{"compound": "BaSrAg₂Se₃", "space_group": "Cm", "method": "LDA", "remark": "doubtful: it includes the strain energy of another functional's geometry", "energy of mixing from Ba2Ag2Se3 and Sr2Ag2Se3 in the C2/m structure [meV/atom]": 8.261}